Computed values

surface reaction HCOOH* → HCOO* + H* over Ru(0001) at a chd coverage of 1.9 per nm², 1.59 nm² cell, chd: 1,3-cyclohexadiene by r2SCAN+rVV10//rev-vdW-DF2 (remark: not checked against measurements) -> reaction energy for separately adsorbed reactants and products -1.53 eV